Calculated properties

## Ga2Al4PAs5 [P3m1], Si substituting for As (site 5 of 5), 1 in 15
DFT (PBEsol) results
remark: doubtful: it includes the strain energy of another functional's geometry
energy of substitution: 2.03 eV

## trigonal PtMoSe3Te [P3m1], iodine on the tellurium site (I_Te), 1 in every 4 substituted
r²SCAN+rVV10 results
remark: doubtful: it includes the strain energy of another functional's geometry
energy of substitution: 0.59 eV

## tetragonal potassium metaniobate, barium on the potassium site (Ba_K), 1 in every 8 substituted
DFT (PBEsol) results
remark: doubtful
energy of substitution: -2.51 eV

## BAs, Ge substituting for As in a sheet, 1 in 16
DFT (PBE) results
remark: doubtful: it includes the strain energy of another functional's geometry
energy of substitution: 1.00 eV